[PBEsol] monoclinic Ti8C3N2 (space group C2/m): lowest optical phonon at the zone centre (negative if imaginary) = 232.3 cm⁻¹